Simulation summary

crystal  symmetry  system  method  remark  substitutional energy [eV]
BNb2Ru6  No. 225  W_{Nb} center, 1 of 8 replaced  DFT-PBEsol  -  0.72
AlPd2Pt  No. 140  Ag_{Pt} center, 1 of 8 replaced  PET-OMat-S (machine-learned potential)  -  0.54
cubic double perovskite strontium aluminum niobate  -  Mo_{Al} center, 1 of 4 replaced  vdW-DF-cx  doubtful: it includes the strain energy of another functional's geometry  4.33
Al2CTa3  No. 213  B_{C} center, 1 of 4 replaced  PET-MAD-S 1.6 (machine-learned potential)  -  0.36
PPd6Sn2  No. 157  As_{Sn} center, 1 of 12 replaced  DFT-r2SCAN  -  0.75
Co6MgZn6  No. 12  Rh_{Co} center (site 1 of 2), 1 of 12 replaced  DFT-PBEsol  -  -0.30
C2K2MgO6  No. 166  Ag_{Mg} center, 1 of 4 replaced  DFT-r2SCAN  -  7.11
Ge5Si4Sn3  No. 8  Al_{Ge} center (site 5 of 5), 1 of 15 replaced  DFT-HSE06  doubtful  0.36
Ca2Cl2Te  No. 164  Se_{Te} center, 1 of 6 replaced  r2SCAN+D3(BJ)  doubtful: it relaxed to a cell whose proportions differ from the given one's by over 8%  -0.64
RuAl2  Fddd  Mo substituting for Ru, 1 in 8  r2SCAN+rVV10  -  2.45
rock-salt SnSe  Fm-3m  Y substituting for Sn, 1 in 16  PET-OMat-S (machine-learned potential)  -  -2.95
Cl2Hg3Se2  No. 199  P_{Se} center, 1 of 8 replaced  DFT-HSE06  doubtful: it includes the strain energy of another functional's geometry  1.79